Simulation summary

formula; space group; case; method; calculated band gap [eV]
Mg3S2Te; P-3m1; -; WC; 0.20
hexagonal Ge2Bi2Te5; #164; biaxially strained by -0.8% in the (0001) plane; PBE0@PBE; 1.59
K4NiPdS4; C2/m; -3.6% biaxial strain in the (001) plane, other dimensions held; optB88-vdW; 0.66
InZnCe; #194; biaxially strained by +2.25% in the (11-20) plane; HSE; 0.00